Computed values

Task: estimate the DFT-r2SCAN result for an O atom (bonded to 1 In and 2 Ga; 3.25 Å from the defect) at an O vacancy (charge +2; the missing O was bonded to 1 Ga and 2 Zn; nearest metals Zn at 2.2 Å, Zn at 2.4 Å, Ga at 2.5 Å, Ga at 2.7 Å and Ga at 2.7 Å) in InGaZnO4 (amorphous, quench rate = 270 K/ps) (remark: not checked against measurements; a learned potential made the glass; includes a lasting rearrangement of the glass; without the cell's charged background, about 0.2 eV higher per unit of positive charge; with the core hole its sign may differ).
Answer: O 1s BE shift (initial state only) vs. mean O BE of the defect-free film -0.17 eV and initial-state O 1s core-level binding energy shift relative to the same atom in the defect-free structure 0.08 eV

Q: What does optB88-vdW//PBE0-D3(BJ) give for the gas-phase reaction MoH2(EtCp)2 → MoH(EtCp)2 + H (remark: not checked against measurements)?
A: The reaction enthalpy Δ_rH at T = 298 K is 289.8 kJ mol⁻¹.

Task: estimate the rev-vdW-DF2 result for Zn_2/ML-WSe2 (ML = monolayer) (unreacted with the surface) (remark: the same calculation in r2SCAN+rVV10 missed its lab check).
Answer: energy of the heaped or upright form less the flat-lying form 0.17 eV

Task: estimate the ωB97M-V/SMD//B3LYP-D4 with 12 explicit outer waters result for the solution-phase equilibrium [NiCl(H2O)5]⁺ ⇄ [NiCl(OH)(H2O)4] + H⁺ (solvent: water) (remark: this method missed its lab check; the method's mean absolute error on like measurements is 1.6 log units).
Answer: pKa (25 °C) 8.5 and standard Gibbs free energy of reaction at 25 °C 48.3 kJ mol⁻¹

Q: What does r2SCAN+rVV10//rev-vdW-DF2 give for *CHCHCHCHC(CH)O + *O → *CHCHCHCHC(C)O + *OH on Ir(211) (remark: the same calculation in rev-vdW-DF2 missed its lab check)?
A: The activation energy E_a (reference: reactants adsorbed separately) is 1.70 eV.

Task: estimate the DFT-PBEsol result for polar orthorhombic (Pca21) ZrO2 with Dy on 18.8% of the cation sites and compensating vacancies on 4.69% of the O sites (fully relaxed, one Zr26Dy6O61 special quasirandom structure (SQS), single-domain, x_1 along the long axis and x_3 along P, with P referenced to fluorite) (remark: not checked against measurements; the polar phase is strongly distorted; a more distorted form of the stress-free polar phase is lower).
Answer: elastic stiffness C11 300 GPa, elastic stiffness C22 363 GPa, elastic stiffness C33 364 GPa, elastic stiffness C23 128 GPa, elastic stiffness C13 102 GPa and elastic stiffness C12 123 GPa

Task: estimate the RPBE result for InP in F-43m (in biaxial tension in (100), equal strains in the plane, free along its normal).
Answer: mean in-plane Cauchy stress at a biaxial strain of 12% 6.84 GPa, mean in-plane Cauchy stress at a biaxial strain of 14% 7.57 GPa, mean in-plane Cauchy stress at a biaxial strain of 16% 8.25 GPa, mean in-plane Cauchy stress at a biaxial strain of 18% 8.87 GPa, mean in-plane Cauchy stress at a biaxial strain of 20% 9.33 GPa and mean in-plane Cauchy stress at a biaxial strain of 22% 9.67 GPa

Task: estimate the DFT-r2SCAN result for the P-P pair (PSi–PSi) in β-silicon nitride in P63/m, #176 (lowest-energy structure taken separately for each charge) (remark: the pair may not be bound; not checked against measurements).
Answer: P_min (q = +2, E_F at VBM), lowest principal value of the elastic dipole tensor P_ij (P > 0 for expansion) -11.6 eV, intermediate principal value of the elastic dipole tensor (positive = expansive) for charge state +2, Fermi level at the VBM -8.5 eV and maximum eigenvalue of the elastic dipole tensor P_ij for q = +2 and E_F = E_VBM (positive = expansive) -7.0 eV

Q: What does HSE06 on r2SCAN+rVV10 geometries give for polar orthorhombic (Pca21) Hf0.5Zr0.5O2 with Ba on 3.12% of the cation sites and compensating vacancies on 1.56% of the O sites ((001)-oriented film at -2% biaxial strain, single Zr16Hf15BaO63 special quasirandom structure) (remark: not checked against measurements)?
A: The calculated VBM–CBM gap (counting any defect levels) is 5.48 eV.

Task: estimate the harmonic transition-state theory on r2SCAN+rVV10//rev-vdW-DF2 result for the H-elimination step cyclo[C(CH2CH3)CH2CH2CH2CH2CH2]* → cyclo[C(CH2CH3)CH2CH2CH2CH2CH]* + H* on an Ru(10-11) slab (remark: the same calculation in rev-vdW-DF2 missed its lab check on barriers).
Answer: base-10 logarithm of the forward reaction rate constant in s⁻¹ at 200 °C 12.7, base-10 logarithm of the forward reaction rate constant in s⁻¹ at 300 °C 12.8, base-10 logarithm of the forward reaction rate constant in s⁻¹ at 400 °C 12.9 and log10 of the backward rate constant in site⁻¹ s⁻¹ at 300 °C and unit coverages 4.8

Task: estimate the scalar-relativistic MP2 result for a pair of neutral Sb and Hg atoms in vacuum (head-on impact, CM-frame energies, lowest electronic state obtained) (remark: not checked against measurements).
Answer: distance of closest approach r_0 at E = 1 eV 2.407 Å, distance of closest approach r_0 at E = 3 eV 2.094 Å, distance of closest approach r_0 at E = 10 eV 1.820 Å, distance of closest approach r_0 at E = 30 eV 1.565 Å, distance of closest approach r_0 at E = 100 eV 1.286 Å and distance of closest approach r_0 at E = 300 eV 1.034 Å

Q: What does DFT-r2SCAN give for an O atom (bonded to 1 Ga and 2 Zn; 2.79 Å from the defect) at an O vacancy holding one H (charge -1; as H on metal; the missing O was bonded to 2 Ga and 1 Zn; nearest metals Ga at 1.8 Å, Zn at 1.9 Å, Ga at 2.7 Å, Ga at 3.1 Å and Ga at 3.4 Å) in a-In–Ga–Zn–O with cation ratio In:Ga:Zn = 1:1:4 (remark: not checked against measurements; a learned potential made the glass; it may ionize in a larger cell; metals trap two of the electrons, and in HSE06 such forms are almost never as stable as charge +1; without the cell's charged background, about 0.2 eV higher per unit of positive charge; with the core hole its sign may differ)?
A: The O 1s BE shift (initial state only) vs. mean O BE of the defect-free film is -0.05 eV and the initial-state O 1s core-level binding energy shift relative to the same atom in the defect-free structure is 0.22 eV.

Task: estimate the DFT-HSE06 result for N on the O site of o-Hf0.5Zr0.5O2 sandwiched between TiN(111) electrodes having 5.6 more O per nm² (1.5 angstrom from the electrode's outer atomic plane at interface no. 1, bonding partners 2 Hf and 3 Ti, 6.3×10¹³ per square centimetre) (remark: one site in one model; run without spin; only its sign was checked against measurements).
Answer: electron barrier shift (positive for an increase in effective work function) 0.12 eV

Task: estimate the DFT-r2SCAN result for polar orthorhombic (Pca21) HfO2 with Te on 6.25% of the cation sites (stress-free, one quasi-random Hf30Te2O64 cell) (remark: not checked against measurements).
Answer: direction-averaged optical permittivity 4.84

Q: What does transition-state theory on r2SCAN+rVV10 (no better than guessing on published processes) give for the initial uptake of MoCl5 after the inhibitor acetylacetone (enol) (100 Pa; a full layer wherever it stays) on uncovered Mo(110) compared with a NH2/NH3 (3:1)-terminated AlN(0001) surface, one group per top Al atom (under 10 Pa of precursor) (remark: this method missed its lab check on sticking probabilities; first steps on ideal surfaces, not a film's selectivity; this approach missed its lab check on selectivity; uptake on AlN may be too low; uptake on Mo(110) is rough)?
A: The log10 of the relative uptake rate on Mo(110) versus AlN at 250 °C is 3.2.

Task: estimate the ωB97X-D3(BJ) result for gaseous BH2(NMe2) (name: (dimethylamino)borane).
Answer: Hirshfeld charge on B 0.11 e, Hirshfeld charge on each terminal H atom bonded to the central B -0.07 e and net charge on the dimethylamino ligand from Hirshfeld population analysis 0.02 e